Computed values

| Formula | Symmetry | Method | Result | lab value |
|---|---|---|---|---|
| TiO2 | Pbcn | HSE06 | theoretical smallest valence-to-conduction band separation at the same k-point 3.90 eV; density ρ 4.34 g/cc; formation energy ΔEcp relative to the most competing phases 36 meV atom⁻¹ | TiO2 (anatase, I41/amd): smallest direct gap = 3.5 eV; TiO2 (rutile, P42/mnm): density = 4.2 g/cm³ |
| In2Ga3AlAs6 | Pc | HSE06 | theoretical smallest valence-to-conduction band separation at the same k-point 1.26 eV; theoretical band gap with SOC 1.14 eV | - |